| Crystal | System | Method | Remark | Substrate work function before coating [eV] |
|---|---|---|---|---|
| clean Ir(111) | ordered monolayer of the carboxylic acid C13H23F3O2 (R-COOH → RCOO* + ½ H2, R = 12,12,12-trifluorododecyl), 1-molecule cell, 3.14 molecules/nm² | optB88-vdW on rev-vdW-DF2 geometries | not checked against measurements; noisy by about 0.05 eV | 5.78 |
| clean Ag(111) | ordered monolayer of the alkyne C8H6 (R-C≡CH → RCC* + ½ H2, R = phenyl), 2-molecule cell, 4.63 molecules/nm² | optB88-vdW on rev-vdW-DF2 geometries | not checked against measurements; noisy by about 0.05 eV | 4.79 |
| clean NiAl(110) surface | ordered monolayer of the phosphonic acid C11H25O3P (R-PO(OH)2 → RPO3H* + ½ H2, R = undecyl), 1-molecule cell, 4.33 molecules/nm² | optB88-vdW on rev-vdW-DF2 geometries | not checked against measurements; noisy by about 0.05 eV | 4.92 |
| bare Ru(0001) | ordered monolayer of the phosphonic acid C18H39O3P (R-PO(OH)2 → RPO3H* + ½ H2, R = octadecyl), 3.97 molecules per nm², 1 per cell | optB88-vdW on rev-vdW-DF2 geometries | not checked against measurements; noisy by about 0.05 eV | 5.32 |
| clean Al(111) | ordered monolayer of the alkyne C8H6 (R-C≡CH → RCC* + ½ H2, R = phenyl), 1-molecule cell, 3.63 molecules/nm² | r2SCAN+rVV10 on rev-vdW-DF2 geometries | not checked against measurements | 4.17 |